DFT results

r2SCAN meta-GGA gives V_Si near the interface of SiO₂ on the 4H polytype of SiC, (11̄00) face (interface 1, 3.7 Å deep in SiC (4H polytype), site with C coordination number 4) (remark: one site in one model; shallow levels aren't counted; the defect moves or rebonds away from this site) a favored charge state with the Fermi energy at the 4H-SiC VBM of 2 e and a q(EF = EC), 4H-SiC of -3 e.
r2SCAN meta-GGA predicts that common salt [Fm3̄m] (pure shear stress on the (110) plane in the [11̄0] direction) (remark: past the first instability in r2SCAN) has a smallest sodium–chlorine separation at maximum stress between atoms that were neighbours at zero strain of 2.65 angstrom and a longest Na-Cl distance at maximum stress among pairs that are neighbours in the undeformed lattice of 3.22 angstrom.
ωB97M-V//ωB97X-D3(BJ) gives the pre-reactive complex for gas-phase ligand exchange between MoO₂F₂ and SiH(CH₃)₃ to form MoH(O)₂F and SiF(CH₃)₃ (singlet state) (remark: not checked against measurements) an enthalpy relative to the separated reactants at 298 K of -18.4 kJ mol⁻¹.
ωB97M-V/SMD//B3LYP-D4 predicts that Si–Ge bond cleavage in SiF₃-Ge(SiH₃)₃ (a cluster model of SiGe) by HF₂⁻ in aqueous solution (3 additional explicit water molecules, 1 M etchant, associative mechanism) (remark: this method missed its lab check) has a ΔE_elec of the product complex vs. separated reactants of -202.8 kJ mol⁻¹.
RPBE//rev-vdW-DF2 gives CH₂N(ads) → CH₂(ads) + N(ads) on Al/Cu-terminated θ-CuAl₂(101) an ETS − EIS, with the adsorbed reactant as initial state of 1.22 eV.
LAK on r2SCAN geometries gives an O atom (bonded to 3 In; 1.62 Å from the defect) at interstitial H (charge -1; as a hydroxyl; nearest metals Zn at 2.5 Å, In at 2.7 Å, In at 2.9 Å, In at 2.9 Å and In at 3.1 Å) in amorphous In-Zn oxide (In:Zn = 5:1) (remark: such values missed their lab check; a learned potential made the glass; it may ionize in a larger cell; metals trap two of the electrons, and in HSE06 such forms are almost never as stable as charge +1; includes a lasting rearrangement of the glass) a nuclear quadrupole coupling constant C_Q of ¹⁷O of 1.91 MHz.
LAK on r2SCAN geometries gives an O atom (bonded to 1 In, 1 Ga and 1 Zn; 3.28 Å from the defect) at interstitial H (charge -1; as H on metal; nearest metals Ga at 1.6 Å, Zn at 2.1 Å, In at 2.8 Å, Zn at 3.0 Å and Zn at 3.2 Å) in a-In–Ga–Zn–O with cation ratio In:Ga:Zn = 1:2:1 (remark: such values missed their lab check; a learned potential made the glass; usually not the lowest form at this charge) a nuclear quadrupole coupling constant C_Q of ¹⁷O of 4.96 MHz.
rev-vdW-DF2 predicts that SiH₃N(CH₃)₂* → SiH₂N(CH₃)₂* + H* on NiSi₂(111), Si-terminated, 1.7 PF₃ nm⁻² precoverage (in-plane cell area 1.15 nm²) (remark: this method missed its lab check on clean surfaces' barriers; the barrier may be too high, as the path starts above the reactants' lowest state; the saddle has no imaginary mode on a rigid slab) has a transition-state destabilisation relative to the clean surface, both energies referenced to the gas (positive = less stable) of -0.14 eV.
ωB97X-D3(BJ) gives the transition state of the gas-phase ligand exchange Rh(hfac)(CO)2 + AlH(CH3)2 → RhH(CO)2 + Al(hfac)(CH3)2 (singlet path, step 1 of 2; hfac: hexafluoroacetylacetonate) a separation of the aluminum and oxygen atoms between which the reaction forms a bond of 2.62 angstrom and a MBO of the Al–O bond that forms in the reaction of 0.05.
DD-PBE0 on HSE06 geometries predicts that a substitutional W impurity at the Ti site in tetragonal strontium titanium trioxide [I4/mcm] (charge +1, spin 1/2, about C1 symmetry, nucleus: Ti with 6 O at 1.88 to 2.02 Å, 3.92 Å from the atom with the most spin) (remark: not checked against measurements; some of the distortion may be the host's own) has an e²qQ/h of ⁴⁷Ti of -2.83 MHz.
RPBE on rescaled r2SCAN geometries predicts that a free-standing (110) slab, 1.14 nm thick, of copper [Fm3̄m] (slab of 9 atomic layers, ordered H adlayer (5.5 atoms/nm²) on the top surface, 300 K, transport along [11̄0]) (remark: not checked against measurements) has a ballistic conductance per width G/W at -0.2 eV relative to the Fermi level of 9.50 G₀/nm, a ballistic conductance per width G/W at -0.1 eV relative to the Fermi level of 10.1 G₀/nm, a ballistic conductance per width G/W at +0.1 eV relative to the Fermi level of 9.94 G₀/nm and a ballistic conductance per width G/W at +0.2 eV relative to the Fermi level of 9.39 G₀/nm.
HSE06 on r2SCAN geometries predicts that an O atom (bonded to 2 Ga and 1 Zn; 2.65 Å from the defect) at an O vacancy (charge +2; the missing O was bonded to 2 Ga and 2 Zn; nearest metals Ga at 2.2 Å, Zn at 2.4 Å, Ga at 2.4 Å, Zn at 2.7 Å and Zn at 2.8 Å) in a-Ga-Zn-O (cation ratio Ga:Zn = 2:1) (remark: such values missed their lab check; a learned potential made the glass) has a nuclear quadrupole coupling constant C_Q of ¹⁷O of 6.43 MHz.
rev-vdW-DF2 predicts that HCO adsorbed on a (111) iridium surface already carrying 1.9 ethylcyclopentadienyl ligands per square nanometer (in-plane cell area 1.61 nm²) has a Bader charge on the adsorbate (net) of -0.36 e, a ΔΦ_ads of -0.02 eV and a highest harmonic wavenumber of the adsorbate of 2825 cm-1.
r2SCAN ΔSCF on r2SCAN+rVV10 geometries gives a surface Si atom (bonded to Si and 2 Ge, and to N of the adsorbate; 0.6 Å below the adsorbate-free surface's top heavy atom) beside intact adsorbed aniline on bare Si0.5Ge0.5(100), with buckled dimers (p(2×2)) (coverage 0.82 per nm²) (remark: one random arrangement of the alloy) a Si 2p3/2 binding energy (referenced to the vacuum level of the adsorbate-free surface, calibrated to one measured line) of 104.84 eV, a Si 2p3/2 binding energy shift relative to the substrate peak of 0.63 eV, a Si 2p3/2 CLS in the initial-state approximation, relative to the substrate peak of 0.50 eV and a Si 2p3/2 final-state shift vs. the substrate line of 0.13 eV.
r2SCAN on HSE06 geometries gives a substitutional Ir impurity at the Al site in α-aluminum(III) oxide (charge -1, spin 1/2, about C1 symmetry, nucleus: O with 4 Al at 1.85 to 2.01 Å, 4.75 Å from the atom with the most spin) a ¹⁷O quadrupolar coupling constant CQ of 3.20 MHz and a net unpaired spin inside the atomic Voronoi polyhedron of 0.007 electrons.
r2SCAN meta-GGA gives Os on N's site in Ta5N6 [P63/mcm] a partial charge on osmium from Bader analysis of -0.76 e, a μ(Os) of 0 μB, an Ω_rel of 8.8 Å3, a closest Os-Ta contact of 2.40 angstrom and a closest Os-N contact of 2.46 angstrom.